Simulation summary

Compound	Symmetry	System	Method	m_e* [m_e]
Sr2Ca2As2O	Cmm2	(100) biaxial strain, ε_∥ = +2%, ε_⊥ = 0	DFT (r2SCAN)	0.32
YBi2O4Cl	P4/mmm	uniaxial strain ∥ [001]: +2.25%, transverse dimensions constant	DFT (PBEsol)	0.24